- CeTeCl, thin (001)-oriented layer, roughly 8 Å in thickness, outermost Te sites occupied by S: r²SCAN electron work function 5.18 eV
- RhZn₂Ga intermetallic (space group P6₃/mmc, #194), (0001)-oriented surface, 4.0 Å thick layer: HSE (remark: doubtful) electron work function 3.96 eV
- Sc₃GeS₂(11-20) surface (space group P-3m1, #164), 5.6 Å thick layer: DFT-LDA electron work function 3.85 eV
- Ta3Mo (space group Fm-3m), (110) surface, 9.2 Å film: GGA-PBEsol electron work function 4.75 eV
- palladium tantalum fluoride (PdTaF₆) (space group C2/m, #12), 2D sheet, 2-layer stack: r²SCAN+D3(BJ) electron work function 6.08 eV
- titanium zirconium molybdenum carbide (Ti₂ZrMoC₄) (space group R3m, #160), (11-20)-oriented surface, 6.2 Å thick layer: r²SCAN electron work function 3.48 eV
- tantalum iron boride (TaFeB₄) (space group P6/mmm, #191), (11-20)-oriented surface, 6.2 Å thick layer: GGA-PBEsol electron work function 4.60 eV
- Au₃Ag₂In₂ intermetallic (space group C2/m, #12), (100)-oriented surface, 11.8 Å thick layer: r²SCAN electron work function 4.37 eV
- TbHg intermetallic (space group Pm-3m, #221), (110)-oriented surface, 5.2 Å thick layer: r²SCAN electron work function 3.34 eV
- ordered CaGa₁.₅Al₀.₅, thin (010)-oriented layer, with a thickness of about 9 Å, orientation given in the ordered crystal's own axes: r²SCAN-L electron work function 3.74 eV
- ordered TiTa₀.₅Nb₀.₅N₂(100) surface (space group I4/mmm, #139), 6.5 Å thick layer: HSE electron work function 2.52 eV
- WPd12 (space group Im-3), (001) surface, 11.0 Å film: HSEsol electron work function 5.05 eV